Ba₂FeO₄ in P2₁/c
functional: r2SCAN
shear modulus G: 30 GPa
Young's modulus: 79 GPa

Ba₄OCl₆ in P6₃mc
functional: r2SCAN
shear modulus G: 12 GPa
Young's modulus: 33 GPa

Mg₂Ir₆B in Fm3̄m
functional: r2SCAN
shear modulus G: 109 GPa
Young's modulus: 285 GPa

Rb₂Mg₂S₃ in C2/m
functional: r2SCAN
shear modulus G: 15 GPa
Young's modulus: 38 GPa

ReMnIr₆ in P4/mmm
functional: r2SCAN
shear modulus G: 212 GPa
Young's modulus: 522 GPa

pyrite-type SiO2 in Pa-3
functional: r2SCAN
shear modulus G: 243 GPa
Young's modulus: 592 GPa
expt.: SiO2 (amorphous): shear modulus 30 GPa; SiO2 (amorphous, vitreous): Young's modulus 73 GPa (298 K)

Cu₂MoO₅ in C2/m
functional: r²SCAN+U
shear modulus G: 23 GPa
Young's modulus: 62 GPa

tetragonal AgInSe₂
functional: r2SCAN
shear modulus G: 14 GPa
Young's modulus: 37 GPa

CuCdAlS₃ in Cm
functional: r2SCAN
shear modulus G: 28 GPa
Young's modulus: 73.8 GPa

Cu₂TcI₆ in P2₁/c
functional: r2SCAN
shear modulus G: 4 GPa
Young's modulus: 11 GPa

C₆N₄ in P2₁/c
functional: r²SCAN+D4
shear modulus G: 5 GPa
Young's modulus: 13 GPa

NaInO2 in R-3m
functional: r2SCAN
shear modulus G: 65 GPa
Young's modulus: 161 GPa